Task: estimate the r2SCAN+rVV10 result for Cr4InGa (P4/nmm) (remark: doubtful).
Answer: magnetic moment 0.02 μB per atom

Task: estimate the r²SCAN result for Ti6C3S2 (C2/m).
Answer: volume 13.2 Å³ per atom

Task: estimate the EAM (force field) result for Co5Cu3 (R-3m) (+1.5% biaxial strain parallel to (0001)).
Answer: volume 11.6 Å³ per atom

Q: What does MS-PBEl give for Fe3CoPdNi (P3m1)?
A: The magnetic moment is 1.82 μB per atom.

Task: estimate the rev-vdW-DF2 result for CuO2F (C222_1) (-1% biaxial strain parallel to (001)).
Answer: volume 10.6 Å³ per atom

Q: What does vdW-DF-cx give for PbCdZn2Se4 (P3m1)?
A: The hole mass (harmonic mean over directions) is 0.690 m_e.

Task: estimate the SG4 result for Bi2TeO6 (Cmce) (under 9 GPa pressure).
Answer: electron effective mass 0.47 electron masses

Task: estimate the r²SCAN result for chromium(III) phosphate (Cmcm) (under 15 GPa pressure).
Answer: magnetic moment 0.50 μB per atom

Task: estimate the r²SCAN result for Sr2SbTaO6 (R-3) (under 6 GPa pressure).
Answer: lowest optical phonon at the zone centre (negative if imaginary) -109.4 cm⁻¹

Task: estimate the BEEF-vdW result for LaAu (Pm-3m).
Answer: density of states within about 0.2 eV of the Fermi level 1.012 states/eV per atom, mean Fermi velocity 5.029 10⁵ m/s and energy relative to the Pnma structure 25.62 meV/atom

Task: estimate the MACE-MPA-0 (machine-learned potential) result for TaCoGe (P-43m).
Answer: formation energy -0.14 eV per atom

Task: estimate the MVS result for CuAl5Se8 (F-43m) (fixed CuCr5Se8 cell).
Answer: theoretical band gap 1.60 eV

Q: What does r2SCAN+D3(BJ) give for C12H8N2Te4 (P-1) (-1% biaxial strain parallel to (001))?
A: The density of states within about 0.4 eV of the Fermi level is 0.085 states/eV per atom, the energy relative to the unstrained cell is 0.177 meV/atom and the mean in-plane stress, positive in tension is -0.260 GPa.

Task: estimate the AM05 result for wurtzite zinc telluride (P6_3mc) (+2% strain applied along the [11-20] axis).
Answer: hole mass (harmonic mean over directions) 0.233 m_e, energy relative to the unstrained cell 2.173 meV/atom and uniaxial stress, positive in tension 1.245 GPa
As measured, unstrained ZnTe (zinc blende, F-43m) has a hole mass of 0.6 m_e (single value).

Task: estimate the DFT-LDA result for Ce2HfO6 (P-3m1).
Answer: volume 12.0 Å³ per atom

Task: estimate the PBEsol+D3(BJ) result for SrMgS2O8 (R-3) (remark: doubtful: it includes the strain energy of another functional's geometry).
Answer: formation energy -2.22 eV per atom

Task: estimate the r²SCAN result for FeTi2Si2 (P4/mbm) ((100) plane strained biaxially by +1.5%, remaining dimensions unchanged).
Answer: magnetic moment 0.38 μB per atom

Q: What does DFT-LDA give for LaCuCoP2 (I-4m2)?
A: The theoretical band gap is 0.00 eV.

Q: What does GGA-PBEsol give for Mo3Te4 (R-3) (+2% uniaxial strain along [0001])?
A: The energy relative to the unstrained cell is 1.076 meV/atom and the uniaxial stress, positive in tension is 0.730 GPa.

Q: What does MACE-MPA-0 (machine-learned potential) give for InGa3P4 (P-4m2)?
A: The volume is 22.3 Å³ per atom.

Q: What does GGA-PBEsol give for Rb2K2ZnP2 (R-3m)?
A: The theoretical band gap is 0.89 eV.

Task: estimate the r²SCAN result for PdCo4Ag (F-43m).
Answer: density of states within about 0.2 eV of the Fermi level 0.904 states/eV per atom, spin polarisation near the Fermi level -69.85 % and largest spin moment on one atom 2.006 μB

Q: What does r²SCAN give for ordered Mg0.5Zn0.5O (P3m1)?
A: The electron effective mass is 0.28 electron masses.

Task: estimate the rev-vdW-DF2 result for ordered Ga0.625Al0.375Se0.625S0.375 (P3m1) (under 1.5 GPa pressure).
Answer: hole mass (harmonic mean over directions) 0.368 m_e

Task: estimate the SevenNet-l3i5 (machine-learned potential) result for ordered MgS0.5Te0.5 (Cm).
Answer: volume 28.4 Å³ per atom

Q: What does r²SCAN give for Mg4Pd3Cd (R-3m)?
A: The volume is 16.8 Å³ per atom.

Task: estimate the GGA-PBEsol result for CaGa4O7 (C2/c).
Answer: theoretical smallest direct gap 2.667 eV

Task: estimate the DFT-LDA result for sodium chromate (R-3) (+1% biaxial strain parallel to (0001)).
Answer: theoretical band gap 2.90 eV

Task: estimate the HISS result for Sr6IrO (P-31m) (+0.8% strain applied along the [0001] axis).
Answer: volume 40.8 Å³ per atom

Q: What does MS0 give for URuSb2 (P4/nmm)?
A: The density of states within about 0.2 eV of the Fermi level is 0.897 states/eV per atom, the spin polarisation near the Fermi level is 39.94 % and the largest spin moment on one atom is 1.768 μB.

Task: estimate the Stillinger-Weber (force field) result for ordered HgS0.2Te0.8 (Imm2) (+2% biaxial strain parallel to (010)).
Answer: volume 32.3 Å³ per atom

Task: estimate the MACE-MPA-0 (machine-learned potential) result for KNa2AsO4 (I-42m).
Answer: shear modulus (Hill average) 18.80 GPa, Young's modulus (Hill average) 48.79 GPa, Poisson's ratio (Hill average) 0.297, longitudinal speed of sound in a polycrystal 4.721 km/s, transverse speed of sound in a polycrystal 2.535 km/s and elastic Debye temperature 335.2 K